DFT results

According to HSE, the (1 0 1) surface of tetragonal Co4YBaP4 in P4/mmm (3.5 Å film) (remark: doubtful) has a work function φ of 4.1 eV. According to WC, a Lu-on-Hf substitution (12-fold site) in a sheet of HfSTe (1 in 12) (remark: doubtful) has a work function φ of 5.3 eV. At the TM level, the (1 0 0) surface of tetragonal Zn4Pt2La in P4_2/mnm (11.3 Å film) shows a work function φ of 4.1 eV. According to vdW-DF2, the (001) surface of CrBr2 in P42/mnm (9.4 Å film) has a work function φ of 5.2 eV.